Computed values

compound & space group & case & theory & remark & near-Fermi-level density of states (DOS, window half-width ≈ 0.4 eV) [states/eV per atom] \\
\hline
hexagonal hafnium zirconium carbide (HfZrC2) & P63/mmc & - & r2SCAN meta-GGA & - & 0.164 \\
monoclinic Ti-Ta-Nb-Bi compound Ti2TaNbBi2 & P21/m & 2:2 superlattice & DFT (PBEsol) & doubtful: the average over energy may be far from the value at the Fermi level itself, and can even change the other way & 0.714 \\